Relaxed structures from a DFT study of these cases:
- an As vacancy with added N near the interface of Al2O3 on Ga-terminated GaAs(001)
- an As vacancy near the interface of Al2O3 on Ga-terminated GaAs(001)

They can include metastable forms and reference structures, such as a clean host or a free molecule. Learned potentials proposed many of the starting structures, and made any amorphous part.

A periodic cell (Al56As47Ga56H2NO95, charge -1, net moment 1 μB), relaxed in r2SCAN:
257
Lattice="11.3358 0 0 0 11.3358 0 -0.0466 0.1965 31.2178" pbc="T T T"
O 1.728 4.096 0.242
Ga 8.662 8.705 0.162
Ga 2.573 8.834 0.235
Ga 8.16 2.749 0.268
Ga 5.79 5.52 0.326
Ga 0.128 11.272 0.315
Ga 5.261 0.483 0.484
Ga 2.858 2.916 0.978
As 9.804 4.31 1.392
As 1.249 7.174 1.478
As 7.05 7.289 1.492
As 4.089 10.079 1.709
As 9.879 10.083 1.738
As 1.325 1.358 1.918
As 6.945 1.48 1.881
As 4.352 4.466 1.954
Ga 8.446 5.766 2.928
Ga 11.208 2.99 3.006
Ga 2.68 5.87 3.05
Ga 5.596 8.636 3.018
Ga 11.28 8.56 3.058
Ga 8.43 0.067 3.207
Ga 2.768 0.038 3.306
Ga 5.682 2.995 3.338
As 9.82 1.595 4.516
As 1.305 4.386 4.464
As 9.828 7.16 4.456
As 4.14 7.265 4.473
As 4.177 1.545 4.623
As 7.111 4.467 4.577
As 1.297 9.957 4.592
As 6.971 9.998 4.551
Ga 11.23 0.134 5.928
Ga 5.569 5.846 5.91
Ga 11.244 5.788 5.929
Ga 8.419 8.576 5.928
Ga 5.59 0.124 6.016
Ga 2.712 2.987 5.958
Ga 8.449 2.99 5.993
Ga 2.758 8.617 5.996
As 4.158 4.422 7.333
As 9.817 10.042 7.336
As 1.298 1.547 7.363
As 7.005 1.583 7.391
As 9.846 4.396 7.398
As 1.32 7.205 7.377
As 6.976 7.221 7.374
As 4.143 10.057 7.41
Ga 2.703 0.141 8.821
Ga 8.419 0.13 8.778
Ga 5.561 3.018 8.794
Ga 11.229 2.954 8.811
Ga 2.759 5.819 8.793
Ga 8.392 5.8 8.802
Ga 5.577 8.652 8.815
Ga 11.243 8.653 8.795
As 9.801 1.538 10.228
As 4.141 1.581 10.178
As 1.327 4.392 10.162
As 9.806 7.235 10.192
As 4.144 7.258 10.229
As 7.006 10.076 10.195
As 6.963 4.433 10.253
As 1.281 10.069 10.269
Ga 5.577 0.174 11.588
Ga 8.354 2.942 11.645
Ga 2.706 2.985 11.593
Ga 11.258 5.813 11.573
Ga 8.399 8.647 11.636
Ga 11.171 0.139 11.727
Ga 5.577 5.912 11.703
Ga 2.738 8.664 11.699
As 9.843 4.378 12.95
As 1.315 1.591 13.047
As 4.099 4.43 12.973
As 4.212 10.126 13.034
As 6.93 1.542 13.083
As 1.278 7.205 13.05
As 6.952 7.403 13.149
As 9.72 10.035 13.147
Ga 8.457 5.851 14.289
Ga 2.822 0.227 14.428
Ga 5.427 2.999 14.407
Ga 11.201 2.992 14.455
Ga 2.758 5.826 14.458
Ga 11.236 8.638 14.514
Ga 8.079 11.252 14.616
Ga 5.685 9.046 14.737
As 6.974 4.46 15.576
N 6.744 10.374 15.7
As 9.779 1.412 15.771
As 4.11 7.344 15.833
As 1.548 9.992 15.758
As 1.344 4.334 15.943
As 9.826 7.1 15.869
As 4.105 1.645 15.995
Ga 8.201 2.869 16.854
Ga 0.168 0.163 16.986
Ga 5.899 0.236 16.966
Ga 5.635 5.88 17.017
Ga 0.148 5.968 17.335
Ga 8.264 8.161 17.503
Ga 2.368 2.703 17.571
Ga 2.7 8.514 17.608
O 7.001 1.681 17.818
O 0.98 7.633 17.906
H 4.961 4.836 17.996
O 6.718 7.134 17.963
O 1.265 1.218 18.182
O 8.717 3.627 18.44
O 11.198 10.346 18.451
O 4.953 11.031 18.509
O 4.329 8.254 18.666
O 11.277 5.02 18.921
Al 11.206 8.636 18.863
O 2.823 3.856 18.977
O 9.617 7.798 18.97
O 2.38 9.967 19.16
Al 7.577 2.362 19.443
Al 5.877 7.547 19.536
Al 1.154 11.253 19.53
Al 10.047 3.821 19.667
Al 4.057 9.652 19.731
Al 5.288 0.691 19.883
O 6.421 3.724 20.038
Al 4.413 3.99 20.028
Al 1.408 4.692 20.113
O 4.977 6.001 20.246
O 6.974 0.678 20.262
O 9.147 2.265 20.306
O 1.911 6.538 20.282
O 0.357 3.115 20.367
O 7.387 6.849 20.419
O 4.406 2.132 20.51
O 6.118 9.213 20.457
Al 8.932 7.609 20.609
O 0.126 8.609 20.644
Al 7.26 5.134 20.792
O 10.94 11.266 20.783
O 9.083 4.862 20.87
O 1.909 0.841 20.998
Al 3.503 6.651 21.009
O 4.365 10.96 21.036
O 8.795 9.314 21.104
O 3.838 8.405 21.159
Al 7.374 10.445 21.177
O 3.129 4.579 21.251
Al 9.763 1.094 21.354
Al 0.627 7.035 21.426
Al 10.462 9.771 21.586
Al 3.509 1.075 21.674
Al 0.936 2.152 21.683
O 0.363 5.248 21.676
O 9.954 7.099 22.06
O 8.585 0.206 22.218
Al 5.071 9.206 22.204
Al 10.04 5.215 22.394
O 6.781 5.151 22.515
O 10.789 1.797 22.638
O 2.126 2.769 22.845
O 6.497 10.281 22.824
O 3.559 6.51 22.892
Al 2.968 4.459 23.012
O 1.084 7.639 23.046
O 6.064 7.821 23.029
O 6.693 2.078 23.244
O 9.049 3.821 23.327
Al 5.405 6.132 23.295
O 10.772 9.666 23.335
O 4.014 0.814 23.361
Al 7.26 3.756 23.505
O 4.629 4.338 23.595
O 3.757 9.38 23.573
Al 7.672 0.319 23.739
Al 10.686 7.586 23.83
Al 2.69 7.886 23.78
Al 9.867 2.422 24.01
O 10.653 5.792 24.041
Al 7.153 8.835 24.072
Al 5.334 1.589 24.231
O 1.519 0.676 24.275
Al 3.096 10.877 24.402
Al 0.402 10.661 24.467
Al 1.55 2.572 24.607
O 2.045 4.446 24.576
O 8.255 10.168 24.568
O 8.792 7.787 24.68
O 8.767 1.371 24.84
O 11.168 3.058 24.986
O 1.786 9.676 24.997
O 6.813 4.176 25.15
O 5.295 6.251 25.057
O 6.423 0.478 25.191
Al 4.995 4.423 25.375
Al 10.883 4.78 25.416
O 4.665 2.615 25.475
O 2.364 7.173 25.479
Al 9.503 9.366 25.488
O 11.04 8.151 25.576
O 6.115 8.934 25.605
O 10.627 10.765 25.822
O 3.994 11.378 25.89
Al 2.262 5.452 26.028
Al 1.359 8.455 26.215
O 9.396 5.11 26.341
Al 5.847 7.31 26.313
Al 5.649 10.507 26.347
Al 7.792 1.14 26.408
O 2.034 2.29 26.373
Al 8.963 7.085 26.494
Al 3.703 1.703 26.577
Al 7.599 4.553 26.701
O 3.774 4.838 26.65
O 0.638 5.222 26.754
O 7.337 6.487 26.796
O 7.929 2.77 27.042
O 8.885 8.903 27.086
Al 10.541 11.077 27.549
O 4.618 7.222 27.575
O 6.677 11.482 27.602
O 9.075 0.672 27.803
Al 0.867 2.294 27.766
O 6.068 4.514 27.813
O 2.09 9.012 27.75
O 4.823 9.832 27.829
O 0.701 0.55 28.02
O 10.678 3.152 27.997
O 9.933 6.906 27.999
Al 10.399 5.166 28.105
O 4.355 1.667 28.193
Al 4.524 5.525 28.255
Al 9.018 2.646 28.434
Al 3.747 8.527 28.383
O 11.009 9.694 28.517
O 8.643 4.502 28.77
Al 9.655 8.542 28.759
Al 4.839 11.307 28.756
Al 1.426 10.351 28.915
O 1.867 2.84 29.111
O 3.049 5.38 29.118
Al 7.694 11.451 29.21
Al 6.967 4.864 29.298
O 3.029 11.291 29.283
Al 3.145 1.72 29.517
O 0.105 5.353 29.582
O 5.701 6.048 29.728
O 8.418 9.836 29.705
Al 1.718 4.579 29.784
O 8.283 1.842 29.882
O 3.511 8.487 30.064
O 6.008 11.45 30.079
H 10.779 0.973 30.392
O 9.781 7.728 30.471
O 1.175 10.158 30.704
O 6.899 4.231 30.933
O 3.939 1.985 31.044
Ga 10.859 6.263 31.142

A periodic cell (Al56As47Ga56H2NO95), relaxed in r2SCAN:
257
Lattice="11.3358 0 0 0 11.3358 0 -0.0466 0.1965 31.2178" pbc="T T T"
O 1.738 4.108 0.243
Ga 8.66 8.707 0.166
Ga 2.571 8.836 0.242
Ga 8.159 2.75 0.271
Ga 5.787 5.52 0.331
Ga 0.124 11.274 0.317
Ga 5.261 0.487 0.49
Ga 2.86 2.921 0.981
As 9.802 4.312 1.396
As 1.246 7.176 1.483
As 7.047 7.292 1.493
As 4.087 10.084 1.714
As 9.876 10.086 1.742
As 1.322 1.363 1.916
As 6.945 1.483 1.885
As 4.352 4.469 1.962
Ga 8.443 5.769 2.927
Ga 11.208 2.994 3.005
Ga 5.594 8.64 3.017
Ga 2.678 5.873 3.05
Ga 11.278 8.565 3.059
Ga 8.429 0.071 3.209
Ga 2.765 0.044 3.305
Ga 5.683 2.998 3.341
As 9.82 1.599 4.517
As 1.303 4.389 4.466
As 9.825 7.164 4.457
As 4.138 7.269 4.474
As 4.175 1.55 4.624
As 7.11 4.473 4.579
As 1.296 9.963 4.593
As 6.969 10.002 4.553
Ga 11.229 0.14 5.925
Ga 11.242 5.794 5.923
Ga 5.567 5.851 5.906
Ga 8.418 8.579 5.925
Ga 5.589 0.129 6.011
Ga 2.711 2.992 5.955
Ga 8.449 2.994 5.989
Ga 2.757 8.623 5.991
As 4.157 4.428 7.333
As 9.818 10.046 7.334
As 1.297 1.552 7.365
As 7.004 1.587 7.389
As 9.845 4.402 7.397
As 1.318 7.212 7.374
As 6.972 7.226 7.375
As 4.142 10.062 7.409
Ga 2.704 0.147 8.814
Ga 8.417 0.132 8.766
Ga 5.56 3.022 8.785
Ga 11.228 2.962 8.802
Ga 2.756 5.826 8.784
Ga 8.39 5.804 8.792
Ga 5.576 8.66 8.81
Ga 11.245 8.66 8.787
As 9.8 1.54 10.218
As 4.141 1.587 10.176
As 1.327 4.4 10.159
As 9.803 7.244 10.186
As 4.139 7.266 10.229
As 7.005 10.084 10.194
As 6.964 4.436 10.25
As 1.285 10.073 10.271
Ga 5.576 0.181 11.581
Ga 8.347 2.933 11.628
Ga 2.706 2.992 11.581
Ga 11.25 5.82 11.555
Ga 8.4 8.653 11.624
Ga 11.176 0.151 11.71
Ga 5.575 5.918 11.685
Ga 2.743 8.675 11.698
As 9.848 4.365 12.929
As 1.319 1.598 13.043
As 4.101 4.438 12.964
As 4.224 10.132 13.043
As 6.927 1.545 13.088
As 1.266 7.209 13.051
As 6.945 7.418 13.142
As 9.707 10.061 13.139
Ga 8.412 5.81 14.22
Ga 2.833 0.244 14.417
Ga 5.417 3 14.396
Ga 11.203 2.992 14.444
Ga 2.764 5.836 14.438
Ga 11.279 8.73 14.468
Ga 8.076 11.267 14.628
Ga 5.708 9.069 14.749
As 6.964 4.463 15.578
N 6.777 10.368 15.741
As 9.78 1.431 15.775
As 9.904 7.01 15.771
As 4.091 7.373 15.818
As 1.561 10.022 15.772
As 1.389 4.309 15.926
As 4.114 1.648 16
Ga 8.207 2.885 16.864
Ga 0.164 0.186 16.989
Ga 5.904 0.244 16.975
Ga 5.56 5.866 16.974
Ga 0.241 5.925 17.326
Ga 8.42 7.464 17.52
Ga 2.39 2.691 17.588
Ga 2.698 8.528 17.613
O 7.012 1.692 17.817
O 6.699 7.151 17.937
O 0.964 7.63 17.895
H 4.943 4.85 17.995
O 1.269 1.217 18.19
O 8.702 3.683 18.439
O 11.184 10.345 18.439
O 4.942 11.048 18.515
O 4.346 8.272 18.648
Al 11.202 8.643 18.849
O 11.276 5.035 18.922
O 2.829 3.86 18.984
O 9.557 7.824 18.959
O 2.366 9.95 19.162
Al 7.566 2.364 19.445
Al 1.149 11.254 19.536
Al 5.855 7.563 19.557
Al 10.047 3.824 19.667
Al 4.058 9.66 19.731
Al 5.273 0.7 19.897
O 6.409 3.725 20.039
Al 4.407 3.984 20.052
Al 1.407 4.698 20.127
O 4.974 6.007 20.24
O 6.962 0.692 20.261
O 9.158 2.252 20.262
O 1.91 6.548 20.285
O 0.362 3.122 20.362
O 7.394 6.838 20.373
O 6.133 9.222 20.442
O 4.394 2.138 20.529
O 0.068 8.58 20.625
Al 8.913 7.624 20.655
Al 7.257 5.126 20.798
O 10.936 11.26 20.772
O 9.079 4.856 20.87
O 1.903 0.839 20.996
Al 3.501 6.647 21.025
O 4.354 10.962 21.039
O 3.864 8.401 21.141
O 8.787 9.327 21.105
Al 7.365 10.463 21.185
Al 9.763 1.099 21.342
O 3.123 4.592 21.261
Al 0.623 7.032 21.431
Al 10.455 9.778 21.593
Al 3.496 1.078 21.694
Al 0.936 2.157 21.683
O 0.348 5.253 21.668
O 9.925 7.093 22.077
O 8.581 0.218 22.209
Al 5.067 9.21 22.218
Al 10.03 5.209 22.406
O 6.783 5.159 22.515
O 10.784 1.807 22.623
O 2.139 2.76 22.841
O 6.49 10.289 22.821
O 3.557 6.522 22.898
Al 2.976 4.455 23.027
O 1.075 7.644 23.041
O 6.073 7.823 23.022
O 6.689 2.08 23.248
O 9.044 3.818 23.323
Al 5.405 6.138 23.308
O 10.778 9.673 23.329
O 4.017 0.807 23.369
Al 7.254 3.758 23.513
O 4.638 4.348 23.599
O 3.752 9.377 23.567
Al 7.675 0.321 23.744
Al 10.676 7.579 23.846
Al 2.676 7.891 23.798
Al 9.866 2.421 24.009
O 10.658 5.785 24.042
Al 7.157 8.83 24.083
Al 5.337 1.581 24.242
O 1.519 0.671 24.273
Al 3.097 10.874 24.411
Al 0.405 10.654 24.474
Al 1.553 2.567 24.613
O 2.047 4.439 24.578
O 8.264 10.163 24.554
O 8.794 7.783 24.684
O 8.771 1.367 24.839
O 11.17 3.057 24.977
O 1.79 9.664 24.996
O 5.297 6.259 25.064
O 6.431 0.473 25.193
O 6.816 4.184 25.155
Al 5.002 4.425 25.387
Al 10.88 4.775 25.423
O 4.665 2.616 25.476
O 2.354 7.168 25.484
Al 9.501 9.367 25.5
O 11.04 8.155 25.577
O 6.117 8.935 25.608
O 10.628 10.763 25.826
O 3.999 11.38 25.892
Al 2.259 5.447 26.037
Al 1.356 8.453 26.229
O 9.393 5.114 26.341
Al 5.847 7.314 26.326
Al 7.796 1.137 26.415
O 2.033 2.288 26.376
Al 5.653 10.507 26.36
Al 8.959 7.083 26.506
Al 3.705 1.705 26.584
O 3.774 4.836 26.65
Al 7.601 4.553 26.713
O 0.636 5.216 26.756
O 7.334 6.488 26.806
O 7.929 2.768 27.039
O 8.879 8.901 27.09
O 4.615 7.224 27.578
Al 10.545 11.081 27.555
O 6.684 11.479 27.603
O 9.079 0.676 27.804
Al 0.867 2.296 27.773
O 6.059 4.512 27.81
O 2.09 9.014 27.756
O 4.821 9.832 27.835
O 0.704 0.551 28.024
O 10.676 3.154 27.997
O 9.936 6.907 28.003
Al 10.395 5.166 28.113
O 4.353 1.664 28.199
Al 4.516 5.527 28.259
Al 9.016 2.643 28.435
Al 3.746 8.526 28.392
O 11.009 9.693 28.516
O 8.632 4.503 28.76
Al 9.654 8.544 28.767
Al 4.829 11.303 28.77
Al 1.425 10.351 28.923
O 1.868 2.845 29.115
O 3.024 5.401 29.096
Al 7.691 11.451 29.217
Al 6.956 4.859 29.3
O 3.025 11.293 29.294
Al 3.143 1.723 29.524
O 0.095 5.349 29.59
O 5.683 6.036 29.731
O 8.419 9.838 29.708
Al 1.713 4.587 29.785
O 8.279 1.844 29.883
O 3.513 8.494 30.073
O 6.006 11.45 30.084
H 10.774 0.972 30.392
O 9.779 7.73 30.476
O 1.169 10.157 30.71
O 6.901 4.234 30.937
O 3.941 1.99 31.048
Ga 10.856 6.266 31.148

A periodic cell (Al56As47Ga56H2NO95), relaxed in r2SCAN:
257
Lattice="11.3358 0 0 0 11.3358 0 -0.0466 0.1965 31.2178" pbc="T T T"
O 1.733 4.085 0.249
Ga 8.669 8.7 0.166
Ga 2.571 8.824 0.237
Ga 8.163 2.742 0.269
Ga 5.796 5.508 0.332
Ga 0.132 11.26 0.325
Ga 5.264 0.472 0.49
Ga 2.864 2.907 0.986
As 9.817 4.293 1.398
As 1.26 7.155 1.485
As 7.065 7.272 1.5
As 4.101 10.058 1.715
As 9.892 10.063 1.752
As 1.339 1.339 1.929
As 6.959 1.46 1.886
As 4.367 4.446 1.965
Ga 8.461 5.745 2.935
Ga 11.223 2.97 3.014
Ga 5.612 8.614 3.025
Ga 2.695 5.849 3.059
Ga 11.295 8.538 3.068
Ga 8.445 0.046 3.218
Ga 5.699 2.972 3.346
Ga 2.786 11.352 3.313
As 9.844 1.567 4.531
As 1.328 4.357 4.481
As 9.85 7.132 4.471
As 4.163 7.236 4.488
As 4.202 1.515 4.637
As 7.133 4.439 4.588
As 1.321 9.931 4.604
As 6.996 9.966 4.569
Ga 11.259 0.105 5.94
Ga 5.594 5.813 5.921
Ga 11.267 5.76 5.94
Ga 8.447 8.541 5.948
Ga 5.618 0.092 6.026
Ga 2.74 2.955 5.973
Ga 8.473 2.96 6.001
Ga 2.783 8.588 6.005
As 1.334 1.508 7.389
As 7.04 1.545 7.406
As 4.194 4.382 7.357
As 9.875 4.359 7.415
As 1.35 7.172 7.392
As 7.007 7.174 7.4
As 4.176 10.018 7.426
As 9.858 10.008 7.359
Ga 2.747 0.099 8.84
Ga 8.457 0.095 8.788
Ga 11.262 2.92 8.821
Ga 5.598 2.969 8.811
Ga 8.422 5.745 8.828
Ga 2.79 5.783 8.8
Ga 5.612 8.612 8.827
Ga 11.287 8.618 8.816
As 4.192 1.528 10.213
As 1.367 4.351 10.177
As 4.183 7.212 10.248
As 9.836 7.199 10.207
As 7.044 10.039 10.208
As 9.845 1.495 10.251
As 7.008 4.352 10.3
As 1.346 10.021 10.311
Ga 5.637 0.122 11.622
Ga 2.749 2.94 11.598
Ga 11.294 5.78 11.567
Ga 8.431 8.613 11.642
Ga 11.232 0.109 11.734
Ga 8.401 2.852 11.707
Ga 5.6 5.84 11.702
Ga 2.811 8.614 11.745
As 9.893 4.34 12.958
As 4.141 4.362 12.999
As 1.379 1.548 13.073
As 1.319 7.153 13.064
As 6.981 7.341 13.139
As 9.78 9.99 13.148
As 4.318 10.072 13.113
As 6.989 1.415 13.196
Ga 8.477 5.798 14.262
Ga 2.896 0.187 14.449
Ga 5.488 2.945 14.431
Ga 11.256 2.968 14.448
Ga 2.788 5.766 14.458
Ga 11.3 8.622 14.496
Ga 8.21 11.11 14.735
Ga 5.738 8.867 14.804
As 6.999 4.455 15.59
As 9.822 1.417 15.78
As 9.792 7.139 15.828
As 1.579 9.989 15.773
As 4.054 7.306 15.871
As 4.206 1.571 16.019
As 1.353 4.332 15.96
N 7.028 10.024 16.03
Ga 8.231 2.86 16.859
Ga 0.235 0.227 16.963
Ga 5.643 5.908 16.998
Ga 5.992 0.15 17.075
Ga 8.093 8.291 17.18
Ga 0.12 5.997 17.331
Ga 2.422 2.713 17.587
Ga 2.632 8.565 17.674
O 7.066 1.636 17.82
O 6.655 7.344 17.857
O 0.871 7.697 17.892
H 5.079 4.897 18.051
O 1.318 1.248 18.18
O 8.698 3.652 18.435
O 11.182 10.447 18.419
O 4.937 11.055 18.563
O 4.274 8.296 18.673
O 9.34 8.168 18.765
Al 11.055 8.741 18.76
O 11.233 5.08 18.923
O 2.852 3.9 18.963
O 2.342 9.987 19.191
Al 7.567 2.367 19.452
Al 5.845 7.594 19.513
Al 1.135 11.291 19.542
Al 10.031 3.832 19.66
Al 4.028 9.683 19.771
Al 5.234 0.73 19.945
O 6.398 3.735 20.029
Al 4.401 4.018 20.052
Al 1.391 4.734 20.109
O 4.954 6.045 20.237
O 6.929 0.719 20.279
O 9.159 2.246 20.264
O 0.359 3.147 20.327
O 1.884 6.578 20.26
O 7.384 6.85 20.301
O 6.082 9.244 20.444
Al 8.881 7.711 20.5
O 11.273 8.563 20.535
O 4.364 2.174 20.556
Al 7.247 5.154 20.771
O 10.919 11.251 20.786
O 9.051 4.842 20.852
O 1.872 0.876 20.994
Al 3.472 6.68 21.012
O 8.728 9.357 21.124
O 4.311 10.998 21.072
O 3.096 4.621 21.246
O 3.809 8.434 21.173
Al 7.326 10.49 21.2
Al 9.753 1.098 21.351
Al 0.562 7.052 21.376
O 0.321 5.27 21.645
Al 10.406 9.77 21.58
Al 3.449 1.13 21.727
Al 0.915 2.203 21.668
O 9.878 7.111 21.999
O 8.556 0.243 22.219
Al 5.037 9.227 22.236
Al 9.992 5.245 22.37
O 6.764 5.183 22.492
O 10.772 1.838 22.611
O 2.143 2.769 22.823
O 6.46 10.31 22.83
O 3.532 6.53 22.89
Al 2.965 4.485 23.012
O 1.042 7.68 22.982
O 6.048 7.843 23.017
O 6.67 2.099 23.246
O 9.021 3.844 23.314
Al 5.388 6.158 23.293
O 10.744 9.675 23.316
O 3.992 0.83 23.391
Al 7.231 3.782 23.494
O 4.624 4.361 23.587
O 3.73 9.393 23.583
Al 7.656 0.345 23.75
Al 10.644 7.613 23.806
Al 2.642 7.908 23.764
Al 9.845 2.45 23.997
O 10.628 5.821 24.008
Al 7.143 8.845 24.073
Al 5.321 1.604 24.246
O 1.491 0.689 24.266
Al 3.075 10.889 24.42
Al 0.376 10.671 24.457
Al 1.538 2.582 24.603
O 2.031 4.453 24.559
O 8.241 10.184 24.558
O 8.768 7.803 24.665
O 8.76 1.389 24.836
O 11.156 3.086 24.956
O 1.757 9.683 24.986
O 6.801 4.199 25.143
O 5.283 6.273 25.052
O 6.414 0.495 25.198
Al 4.986 4.444 25.377
Al 10.866 4.808 25.39
O 4.652 2.636 25.481
O 2.324 7.182 25.451
Al 9.479 9.378 25.493
O 11.015 8.162 25.557
O 6.104 8.947 25.602
O 10.608 10.773 25.816
O 3.98 11.391 25.901
Al 2.244 5.464 26.015
Al 1.332 8.463 26.21
O 9.383 5.128 26.323
Al 5.837 7.324 26.316
Al 7.786 1.15 26.413
O 2.02 2.302 26.368
Al 5.64 10.517 26.353
Al 8.953 7.091 26.493
Al 3.693 1.72 26.585
O 3.757 4.858 26.641
Al 7.59 4.565 26.698
O 0.62 5.239 26.733
O 7.326 6.498 26.794
O 7.92 2.781 27.036
O 8.87 8.906 27.086
Al 10.536 11.084 27.547
O 4.607 7.228 27.574
O 6.674 11.486 27.604
O 2.079 9.016 27.739
O 9.07 0.68 27.798
Al 0.86 2.298 27.768
O 6.054 4.523 27.805
O 4.816 9.837 27.83
O 0.696 0.553 28.018
O 10.672 3.161 27.987
O 9.932 6.912 27.993
Al 10.4 5.172 28.096
O 4.346 1.673 28.2
Al 4.513 5.532 28.257
Al 9.011 2.656 28.429
Al 3.736 8.534 28.378
O 11.002 9.696 28.508
O 8.633 4.512 28.754
Al 9.651 8.544 28.76
Al 4.831 11.311 28.761
Al 1.42 10.35 28.915
O 1.859 2.837 29.115
O 3.039 5.378 29.117
Al 7.691 11.452 29.213
Al 6.957 4.861 29.294
O 3.021 11.291 29.286
Al 3.138 1.719 29.526
O 0.101 5.348 29.581
O 5.691 6.04 29.734
O 8.421 9.838 29.711
Al 1.715 4.574 29.791
O 8.283 1.846 29.878
O 3.499 8.487 30.058
O 6.005 11.449 30.08
H 10.775 0.967 30.412
O 9.784 7.724 30.471
O 1.17 10.147 30.705
O 6.906 4.226 30.931
O 3.939 1.974 31.052
Ga 10.859 6.258 31.142
